According to r²SCAN+rVV10, the (10-10) hexagonal NW surface in P63mc (10.0 Å slab) has a work function of 4.92 eV. Measurements on NW (phase not stated) find a work function of 5 eV.
According to r²SCAN+rVV10, anti-CdCl2-type CY2 has an electronic DOS in a window of about ±0.2 eV centered on the Fermi energy of 0.774 states/eV per atom and an average band velocity magnitude at EF of 2.290 10⁵ m/s.
According to MACE-MPA-0 (machine-learned potential), hexagonal ordered Zr2In0.5Ga0.5 in P-6m2 has a bulk modulus B of 102 GPa.
At the PBE level, rhombohedral AlGaMgO4 in R3m shows a calculated widest gap in the density of states around EF of 2.773 eV and a calculated E_gap (HOMO-LUMO) of 2.773 eV.
At the SCAN level, the (010) orthorhombic Al2As3Ga surface in Imm2 (18.3 Å slab) shows a calculated bandgap energy of 1.24 eV.
According to PW91, a neutral Li interstitial in SiO2 in P1 (24-atom cell, Si-rich) (remark: doubtful: it includes the strain energy of another functional's geometry) has an E_f of 1.12 eV.
At the PBE level, a neutral silicon vacancy (V_Si) (8-fold site) in C49 Si2Ti in Cmcm (cell size N_atoms = 30) shows an electronic DOS in a window of about ±0.4 eV centered on the Fermi energy of 0.327 states/eV per atom.
At the PBE level, the (0001) trigonal In3Pd2 surface in P-3m1 (11.3 Å slab) shows a work function of 4.15 eV.